When RuRh2Te6 [#12] is calculated with PET-MAD, harmonic, on a structure that the potential relaxed and DFT didn't, the lowest Γ-point optical phonon frequency from a machine-learned potential (negative if imaginary) is 10 1/cm, the highest Γ-point phonon frequency without LO-TO splitting (machine-learning potential) is 227 1/cm, the phonon ω_min over cell-doubling q (ML potential, < 0 if imaginary) is 5 1/cm, the frequency of the most unstable phonon mode with a machine-learned interatomic potential (negative, or 0 if all modes are stable) is 0 1/cm, the phonon ω_max (MLIP) is 227 1/cm and the MLIP-predicted mean phonon wavenumber is 141 1/cm.

When a (100)-oriented VGaO4 surface [#82] is calculated with r2SCAN meta-GGA, the E_vac − E_VBM is 8.6 eV.

When CoNi2P2 [R-3m] is calculated with r2SCAN+rVV10 (remark: the magnetic order is undecided), the net magnetization is 0.0 μB/atom.

When IrYLaO5 [#8] is calculated with r2SCAN meta-GGA, the atomic volume is 14 Å³/atom.